r2SCAN+rVV10 gives adsorbed NO on a bare α-Al2O3 (0001) surface (intact molecule, surface coverage 0.73 nm^-2) a d_min(N_ads-Al_surf) of 2.08 Å and a largest Δd(N-O) on adsorption of -0.001 Å. r2SCAN+rVV10 gives HfCp(NMe2)3 adsorbed on bare NiAl(110) (intact molecule, surface coverage 1.08 nm^-2) a d_min(N_ads-Al_surf) of 2.08 Å, a largest Δd(Hf-N) on adsorption of 0.233 Å, a largest Δd(Hf-C) on adsorption of -0.075 Å and a largest Δd(C-N) on adsorption of 0.038 Å.